Calculated properties

At the r²SCAN level, Fe2Pt8Au [C2/m, No. 12] shows a nearest-neighbour bond length d(Fe–Pt) of 2.63 Å and a nearest-neighbour bond length d(Pt–Au) of 2.77 Å.
According to r²SCAN, Pb(BF4)2 [C2/m, No. 12] has a nearest-neighbour bond length d(B–F) of 1.39 Å and a nearest-neighbour bond length d(Pb–F) of 2.56 Å.
According to r²SCAN, TiMn [Pm-3m, No. 221] has a N(EF) of 0.87 per eV per atom.
According to r²SCAN, RbGaH2 [Pnma] has a ⟨q_Bader⟩(Rb) of 0.81 e, a ⟨q_Bader⟩(Ga) of 0.27 e and a ⟨q_Bader⟩(H) of -0.54 e.
At the r2SCAN+rVV10 level, PdGeSeS2 [C2/m] shows a compression modulus of 28 GPa.
According to r2SCAN+rVV10, La4RhSe3 [Cmmm, No. 65] has a single-crystal elastic constant C11 of 110 GPa, a single-crystal elastic constant C12 of 44.2 GPa, a single-crystal elastic constant C13 of 67.2 GPa, a single-crystal elastic constant C22 of 84.4 GPa, a single-crystal elastic constant C23 of 42.1 GPa and a single-crystal elastic constant C33 of 120 GPa.
At the r²SCAN level, K4OsO5 [C2, No. 5] shows a magnitude of the spin contribution to the osmium magnetic moment in the presence of SOC of 0.72 Bohr magnetons.
At the r²SCAN level, CaB4O6F2 [P-1, No. 2] shows a compression modulus of 51 GPa.
According to r2SCAN+U+rVV10, TlFeCl4 [P21/m, No. 11] has an average spin moment ms per Fe site including the moments it induces of 5 Bohr magnetons.
According to r²SCAN, TiV2Se4 [C2/m] has a size of the V NMR quadrupolar coupling CQ of 1.55 MHz and a highest zero-field quadrupole resonance frequency of the V nuclei of 0.324 MHz.
According to r²SCAN, Zr6RhN [P-1, No. 2] has a volume-normalised absorption cross-section of a small spherical particle in water over 400–700 nm of 14 μm²/μm³ and a volume-normalised absorption cross-section of a small spherical particle in water over 700–1350 nm of 4.6 μm²/μm³.
According to r²SCAN, C14 FeBe2 [P63/mmc] has a bandwidth of hyperbolic dispersion of 0.00 eV and a mean ε2 over 800–2500 nm (interband only, no Drude term) of 36.